Computed values

θ-CuAl₂ (112)[11̄0] symmetric tilt grain boundary with Ta replacing Cu, 1.21 solutes per nm² of boundary
functional: RPBE
remark: not checked against measurements; may include another fault beside the boundary; a lower structure may exist
E_seg (best site, relative to the matching site in bulk CuAl₂, negative if bound): -1.22 eV